Au1 La1 Sn1 (No. 216), (110) surface, 12.2 Å film by r²SCAN+D3(BJ) → specific surface energy 1.33 J/m2
Co1 Ni5 Pd1 (No. 107), neutral Pd-on-Ni antisite defect (PdNi) (site 5 of 5), 35-atom cell, from the pure elements by MACE-MPA-0 (machine-learned potential) → E_form 0.11 eV
As1 Hf1 P1 Zr1 (No. 164), (112̄0) surface, 7.4 Å film by MACE-MPA-0 (machine-learned potential) → specific surface energy 1.52 J/m2
Al2 Cu1 Pt2 (No. 127) by SOGGA → DOS within ~0.4 eV of EF 0.244 states/eV per atom
Mg5 Ni1 (No. 123), (110) surface, 8.8 Å film by PET-OMat-S (machine-learned potential) → specific surface energy 0.79 J/m2
Mn1 O5 Se2 (No. 15), (001) surface, 5.1 Å film by r²SCAN+rVV10 → electron affinity (EA) 2.72 eV
Al2 As5 Ga4 P1 (No. 146) by HSE06 → unit cell dimension a 6.889 Å, cell parameter along the c axis 19.65 Å, mass density 4.556 g/cc, mean nearest-neighbor separation 2.420 Å, average distance from As to its 4 nearest neighbors 2.454 Å
Au1 Pt2 (No. 164), (0001) surface, 7.0 Å film by PBEsol → WF 6.11 eV
Mg4 N8 Nb3 Zr1 (No. 166) by r2SCAN → unit cell dimension a 6.187 Å, cell parameter along the c axis 15.45 Å
Heusler FeCo2Ge (Fm-3m), Cd substituting for Ge, 1 in 8 by PBEsol → DOS within ~0.4 eV of EF 0.985 states/eV per atom, spin polarization ratio near the Fermi energy -60.85 %, total magnetic moment per cell 43.52 μ_B, maximum spin magnetic moment on a single atom 2.857 μ_B
Hf1 Mg1 Zn1 (No. 129) by BEEF-vdW → V/N 19.6 A^3/atom
Mg2 S1 Te4 Zn3 (No. 160) by r2SCAN → V/N 28.3 A^3/atom
In2 Mn1 S6 Ti2 (No. 12) by SevenNet-l3i5 (machine-learned potential) → V/N 21.8 A^3/atom
Mg4 Ni1 Zn1 (No. 69) by OFR2 → DOS within ~0.4 eV of EF 0.415 states/eV per atom
N4 Nb2 Ta1 V1 (No. 187), (112̄0) surface, 5.8 Å film by PBEsol → WF 4.15 eV
S1 Se3 Sn1 Ti1 (No. 6), free-standing 2D crystal, 2 layers by rev-vdW-DF2 → DOS within ~0.2 eV of EF 0.220 states/eV per atom
Mg4 O7 Zn3 (No. 146), substitutional Ag impurity at the Zn site (AgZn), 1 in 6 by r2SCAN → unit cell dimension a 7.985 Å, cell parameter along the c axis 7.386 Å, average nearest-neighbor distance at the 6-coordinate dopant site 2.258 Å, change in average atomic volume 2.455 %
C15 LaCo₂ (No. 227) by WC (remark: doubtful: a missing or small moment may come from starting with too little spin, or none) → DOS within ~0.4 eV of EF 1.778 states/eV per atom, maximum spin magnetic moment on a single atom 0.000 μ_B
beta-UNiO₄, neutral O vacancy (VO) (next to 2 Ni and 1 U), 24-atom cell, from the pure elements by PBEsol → E_form 2.71 eV
ScAu2AgGa2 (P-3m1), Hf substituting for Sc, 1 in 6 by PET-MAD-S 1.6 (machine-learned potential) → ΔE_sub 0.81 eV
TiTaMo2 (P4mm) by PBEsol → theoretical bandgap energy 0.00 eV
cadmium oxide (No. 223), (111) surface, 3.6 Å film by N12 → specific surface energy 0.49 J/m2; vs lab value: CdO (Fm-3m): mean surface energy = 0.5 J/m² (rough surface enthalpy from heat of dissolution of powder, heat of solution calorimetry)
Al4 As6 Ga1 In1 (No. 156), neutral Ga vacancy (VGa), 48-atom cell by PBEsol (remark: doubtful: the moment doesn't fit the electron count, so bands are partly filled on this k-mesh) → total magnetic moment per cell 0.803 μ_B, maximum spin magnetic moment on a single atom 0.132 μ_B
Hg1 S2 Te3 Zn4 (No. 8), (010) surface, 8.3 Å film by LDA → ionization energy 5.50 eV